Simulation summary

| Crystal | Symmetry | System | Functional | Remark | Result |
|---|---|---|---|---|---|
| bare Ru(0001) | - | reaction Ru(tmm)(CO)3 → C7H5O3Ru* + H* (by C-H scission; Ru(tmm)(CO)3 = tricarbonyl(trimethylenemethane)ruthenium) at a full inhibitor layer of 2,2,6,6-tetramethyl-3,5-heptanedione (enol) (bound by Hthd → C11H19O2* + ½ H2; 1.9 per nm²), 1.57 nm² cell | r2SCAN+rVV10 | an unconfirmed saddle; the inhibitors move aside, over an unknown barrier | Bader atomic charge of the Ru atom taking part in the reaction, at the transition state 0.11 e; Bader atomic charge of the C atom taking part in the reaction, at the transition state -0.37 e; Bader atomic charge of the H atom taking part in the reaction, at the transition state -0.03 e |
| C2H6 adsorbed on the Mo/N-terminated (001) surface of β-Mo2N | - | - | rev-vdW-DF2 | - | longest carbon-hydrogen bond length in the adsorbate 1.12 Å; r(C–C) within the adsorbate 1.52 Å |
| O_i point defect near the interface of a-Al2O3 on a-InGaZnO4 | - | 3.9 Å into the amorphous InGaZnO4 from interface 1, bonded to 1 Ga + 2 O at charge +2, bonded to 1 Ga + 2 In at charge -2 | HSE06 | one site in one model; its depth differs with its charge | total spin magnetisation in charge state +2 0.00 μ_B; nearest-neighbor distance of the O atom, to O, charge state +2 1.384 Å; IAO atomic charge of O for the defect in charge state +2 0.01 e |
| a-InGaZnO (In:Ga:Zn = 2:1:2) | - | Ga atom (with a share of the trapped electrons; neighbours O at 1.84, 1.85, 1.86 and 1.89 Å; nearest metal Ga at 2.96 Å; 2.4 Å from the defect) at an O vacancy (charge 0; the missing O was bonded to 1 In, 1 Ga and 1 Zn; nearest metals Zn at 1.7 Å, In at 1.8 Å, Ga at 2.4 Å, Zn at 2.9 Å and In at 3.2 Å) | r2SCAN | not checked against measurements; a learned potential made the glass; with the core hole its sign may differ | Ga 1s binding energy shift in the initial-state approximation, relative to the Ga mean in the pristine film 0.30 eV; initial-state ΔBE(Ga 1s) vs. the same atom without the defect 0.55 eV |
| a Ge dangling bond (backed by two Si and one Ge) near the interface of SiO2 on relaxed Si0.25Ge0.75(001) | - | 1.4 Å into the Si0.25Ge0.75 from interface 1, total charge 0, reaction: Ge• + HF → Ge-F + H | r2SCAN + harmonic transition-state theory | one path at one site in one model; the released atom ends up bonded, not free; only H's modes are counted; no tunnelling; not checked against measurements | hydrogen-to-deuterium isotope effect on the forward reaction rate at 125 °C 5.4; hydrogen-to-deuterium isotope effect on the forward reaction rate at 400 °C 2.8; KIE (k_H/k_D) of the reverse reaction at 125 °C 2.6; KIE (k_H/k_D) of the reverse reaction at 400 °C 1.8 |
| vacancy-compensated Ca-doped Pca2₁ HfO2, Ca on 3.12% of cation sites and vacancies on 1.56% of O sites | - | (111) film, +1% biaxial strain, Hf31CaO63 SQS cell, homogeneous polarization switching via Pbcm with O crossing the cation planes | HSE06 on r2SCAN+rVV10 geometries | not checked against measurements | polarisation switching barrier 193.9 meV per formula unit |
| amorphous InGaZnO4 (cooled at 270 K/ps) | - | Zn atom (bonded to 4 O; 3.90 Å from the defect) at interstitial H (charge +1; as a hydroxyl; nearest metals Ga at 2.5 Å, Zn at 2.5 Å, Ga at 2.7 Å, Ga at 3.4 Å and In at 3.4 Å) | LAK on r2SCAN geometries | such values missed their lab check; a learned potential made the glass | C_Q (e²qQ/h) of ⁶⁷Zn -31.6 MHz |
| hafnium | P63/mmc, no. 194 | 1/3[1-100](0001) slip, in-plane biaxial strain of +2% (positive = tensile) | r2SCAN | - | magnitude of the slip displacement vector 1.884 Å |
| In2O3 in the amorphous phase | - | In atom (bonded to 6 O at 2.09 to 2.36 Å), defect-free, melt-quenched sample 1 | LAK on r2SCAN geometries | such values missed their lab check, which had only other elements; a learned potential made the glass; the sign means little, as η is near 1 | ¹¹⁵In NQCC (C_Q) -158 MHz |
| the second transition state in the aqueous cleavage of the Si-N bond of Si(OH)3-N(SiH3)2 (a cluster model of silicon nitride) by H3PO4 | - | 3 further explicit waters, etchant at 1 mol/L, associative path; at this point: Si-N breaks | B3LYP-D4/C-PCM | - | r(Si–N_leaving) 2.338 Å; magnitude of the imaginary frequency ν‡ 128 1/cm |
| isolated Li⁰–Au⁰ atom pair | - | lowest state identified, spin-unrestricted SCF | scalar-relativistic r2SCAN | - | expectation value of S² at a separation of 0.4 Å 0.00; expectation value of S² at a separation of 0.45 Å 0.00; expectation value of S² at a separation of 0.5 Å 0.00; expectation value of S² at a separation of 0.6 Å 0.00; expectation value of S² at a separation of 0.7 Å 0.00; expectation value of S² at a separation of 0.8 Å 0.00 |
| Ti(NH3)I4 adsorbed on N/Ti-terminated TiN(100) | - | - | r2SCAN+rVV10//rev-vdW-DF2 | the same calculation in rev-vdW-DF2 missed its lab check | formation energy taking Ti(s), HI(g), NH3(g) and H2(g) as the reference states -10.22 eV |
| F-adsorbed GaN(10-10) (θ = 18.3 F/nm², initially adsorbate-free surface) | - | periodic surface cell, 0.99 nm² in area | r2SCAN+rVV10 | a rebuilt layer, which a real surface needn't reach; from a provisional projection | F-Ga ICOHP (avg.), added F attached to 2 Ga -4.38 eV; mean ICOBI per F–Ga bond, added F with 2 Ga neighbours 0.38 |
| (111) surface of silicon with one H atop every top-layer Si atom | - | etch step (*Si)Si(OH)3 + HF(g) → *SiH + SiF(OH)3(g) (HF breaking the last Si-Si back bond; once the site has reacted with 2 H2O), periodic surface cell, 1.15 nm² in area | rev-vdW-DF2//r2SCAN+rVV10 | r2SCAN+rVV10 missed its lab check on barriers | forward activation barrier starting from the adsorbed reactant 1.58 eV; transition state energy with respect to the separated reactants 1.07 eV; reverse activation energy from the adsorbed products 3.11 eV |
| cubic Sc2O3 | Ia-3 | Mg on Sc's site, in its lowest form at each charge | HSE06 | not checked against measurements | relaxation volume in charge state -1 with the Fermi level at the valence band maximum -0.8 Å³; relaxation volume at charge -1, Fermi level at the bottom of the conduction band -2.1 Å³; slope of defect formation energy vs. (001) biaxial tensile strain, charge state -1, Fermi level at VBM 10 meV/%; dE_f/dε for uniaxial stress ∥ [110] (ε > 0 in tension, q = -1, E_F = E_VBM, min. over orientations) -1 meV/%; formation energy change per unit tensile strain under [110] uniaxial stress, highest value over orientations, q = -1, E_F at the valence band maximum 9 meV/% |
| SiO2 glass | - | reaction Si-O + HCl → Si-Cl + H-O of one molecule with one Si-O bond, one bond chosen as representative, 1.62 Å long, coordination 4 O at the attacked Si and 2 Si at the leaving O, angle at that O 142° | rev-vdW-DF2 on r2SCAN+rVV10 geometries | barely checked against measurements; a learned potential made the glass; probably about 0.2 eV too low, to judge by coupled cluster on molecules | transition-state energy relative to the gas-phase molecule and pristine glass 1.54 eV; barrier height from the molecule's lowest-energy configuration adjacent to the bond 1.81 eV |
| Ti4/Cu(111) | - | energetically best mounded or standing shape | r2SCAN+rVV10 | - | shortest Ti-Ti internuclear distance in the cluster 2.54 Å; shortest distance to a surface Cu atom 2.47 Å; net atomic charge summed over the cluster, Bader method 1.98 e; μ_spin(cluster), Hirshfeld 3.3 μ_B; adhesion energy relative to the free cluster frozen in its supported geometry (positive = bound) 7.84 eV |
| Ta at the coincidence interface of Cu(111) with cubic (3C) SiC(111) terminated by Si | - | area per solute 0.72 nm², supercell with 13:9 surface cells, rotation angle 13.9°, in-plane strains in SiC of -1.4% and -1.4% | PBEsol | the same calculation in r2SCAN missed its lab check; an idealized interface, with no sites tried inside the SiC; the conductor would break within itself first; includes a transfer of charge that parted faces wouldn't have | effect of solute on work of separation, per solute atom, Rice-Wang (positive = cohesion-enhancing, negative = embrittling), SiC-side fracture surface carrying the solute 1.38 eV |
| gas-phase reaction MoOF4 + NH3 → MoOF3(NH2) + HF | - | - | transition-state theory on ωB97M-V//PBE0-D3(BJ) | not checked against measurements; the barrier from the reactants' complex may be much higher | lg(k′/s⁻¹) at 200 °C and 100 Pa coreactant partial pressure, pseudo-first-order -6.3; lg(k′/s⁻¹) at 300 °C and 100 Pa coreactant partial pressure, pseudo-first-order -4.8; lg(k′/s⁻¹) at 400 °C and 100 Pa coreactant partial pressure, pseudo-first-order -3.6 |
| otherwise H-passivated Si(001)-2×1 surface with rebonded SB steps | - | reaction CH3* + H* → CH4(g) (recombinative desorption) at the two atoms of the upper terrace's last dimer (Ge-CH3 and Ge-H), slab model with a 4.73 nm² lateral cell | HSE06-D3(BJ)//r2SCAN+rVV10 | not checked against measurements | reaction energy ΔE_r to the isolated products 1.11 eV; reaction energy to the adsorbed products, before desorption 0.91 eV; desorption energy of the volatile product 0.20 eV |
| HfCl4 + SiH2Cl2 → HfHCl3 + SiHCl3 (gas-phase ligand exchange) | - | - | CCSD(T)//ωB97X-D3(BJ) | not checked against measurements; a lower saddle may exist; its basis overbinds saddles with such heavy atoms, so the barrier is probably too low | relative enthalpy ΔH of the singlet TS in step 1 of 2 at 298 K (separated reactants as zero) 100.3 kJ/mol |
| IrF(ads) on IrSi(011) (b < a < c setting) with outermost Si layer | - | - | rev-vdW-DF2 | - | q_ads (Bader) -0.96 e; change in work function due to adsorption of one adsorbate per 1.57 nm² 0.34 eV; largest harmonic frequency of the adsorbed species 552 1/cm |
| gaseous Mo(EtCp) | - | name: (ethylcyclopentadienyl)molybdenum | PBE0-D3(BJ)//ωB97X-D3(BJ) | not checked against measurements | adiabatic ionisation potential (AIP) for forming the rearranged cation 5.55 eV; electron affinity (vertical) 0.80 eV; adiabatic electron affinity 0.96 eV; negative-ion vertical detachment energy 1.07 eV |
| reconstructed fluorinated monoclinic HfO2(-111) surface bearing F, after replacement of 4.6 O atoms per nm² with 2 F each | - | periodic surface cell, 1.31 nm² in area | r2SCAN+rVV10 | a rebuilt layer, which a real surface needn't reach | number of severed backbonds in the slab cell 4 |
| a-InGaZnO (In:Ga:Zn = 1:1:2) | - | O atom (bonded to 1 Ga and 3 Zn; 3.21 Å from the defect) at an O vacancy holding two H (charge +2; as one H on metal and a hydroxyl; the missing O was bonded to 3 In and 1 Zn; nearest metals Zn at 1.9 Å, In at 2.0 Å, In at 2.3 Å, In at 2.9 Å and Zn at 3.7 Å) | LAK on r2SCAN geometries | such values missed their lab check; a learned potential made the glass; the sign means little, as η is near 1 | C_Q(¹⁷O) -2.18 MHz |
| iridium | - | tantalum–vacancy pair (Ta_Ir–V_Ir), most stable configuration on the diffusion path | RPBE | a rival form or path lies close; the same calculation in PBEsol missed its lab check | V_rel -2.5 Å³ |
| COOH surface species on a TaSi2(10-12) slab with silicon termination | - | - | rev-vdW-DF2 | - | q_ads (Bader) -0.90 e; change in work function due to adsorption of one adsorbate per 1.53 nm² -0.01 eV; largest harmonic frequency of the adsorbed species 3493 1/cm |
| InGaZnO4 in the R3m structure with 25% Zr occupancy of the Ga positions (dopant density 3.1×10²¹ cm⁻³) | - | crystal with separate Ga and Zn layers, neutral dopants in a periodic supercell, undoped r2SCAN lattice parameters, without SOC | LAK on r2SCAN geometries | not checked against measurements | Fermi velocity relative to that of the undoped band, corrected for supercell zone folding 1.02; unfolded spectral weight at the Fermi wave vector k_F 90 %; Zr-projected weight of the band at E_F 2.0 %; site-projected band weight at the Fermi surface (replaced atom, before doping) 4.5 % |
| β-silicon nitride | - | magnesium at the silicon position (Mg_Si) | HSE06 | - | zero-phonon line (ZPL) for electron capture at q = -1 4.36 eV; d_FC (electron capture, initial charge state -1) 0.89 eV; avg. phonon energy (e⁻ capture at q = -1) 92 meV; lower-bound estimate of the Huang–Rhys parameter S for electron trapping in charge state -1 9.7; classical barrier height E_b for radiationless electron capture at defect charge -1 3.36 eV; vertical emission energy for radiative electron capture by the -1 state 3.47 eV |
| hexafluorobutadiene adsorbed on bare β-Ga2O3(010) | - | non-dissociative adsorption, θ = 0.73 nm⁻² | r2SCAN+rVV10 | the surface is metastable, as it has a lower form; at best metastable, as a reacted form is lower in r2SCAN+rVV10; a bond of the surface opens | shortest interfacial C-Ga bond, adsorbate C to substrate Ga 2.01 Å; shortest interfacial F-Ga bond, adsorbate F to substrate Ga 2.01 Å; shortest interfacial C-O bond, adsorbate C to substrate O 1.37 Å; largest change in C-C bond length on adsorption 0.210 Å; maximum change in C–F bond length upon adsorption 0.180 Å |
| Mo(110) (bare) against a-Si3N4 terminated by NH2 at 4.3 per nm² and NH at 4.3 per nm² | - | initial uptake of Mo(CO)6 after the inhibitor C6H6 (100 Pa; a layer with a one-molecule gap in each cell wherever it stays), P_prec = 10 Pa | transition-state theory on optB88-vdW//r2SCAN+rVV10 (no better than guessing on published processes) | r2SCAN+rVV10 missed its lab check on sticking probabilities; first steps on ideal surfaces, not a film's selectivity; one patch of a glass that a learned potential made; the slab has a lower form; this approach missed its lab check on selectivity; uptake on Mo(110) may be too high | log10 of the uptake selectivity for Mo(110) over Si3N4 (ratio of rates) at 150 °C 10.4; log10 of the uptake selectivity for Mo(110) over Si3N4 (ratio of rates) at 250 °C 9.2; log10 of the uptake selectivity for Mo(110) over Si3N4 (ratio of rates) at 350 °C 8.4 |
| the aqueous cleavage of the Si-N bond of Si(OH)3-NHSi(OH)3 (a cluster model of silicon nitride) by HF2⁻ | - | 3 further explicit waters, etchant at 1 mol/L, associative path | ωB97M-V/SMD//B3LYP-D4 | this method missed its lab check; ωB97M-V's Si-N barriers are far below those from measured etch rates | gas-phase electronic energy component of the Gibbs free energy of activation at 25 °C 49.8 kJ/mol; continuum solvation contribution to ΔG‡ at 25 °C -19.0 kJ/mol; ZPE correction to the activation free energy at 25 °C 9.9 kJ/mol; thermal enthalpy contribution to the Gibbs free energy of activation at 25 °C -3.4 kJ/mol; −TΔS‡ at 25 °C 7.3 kJ/mol |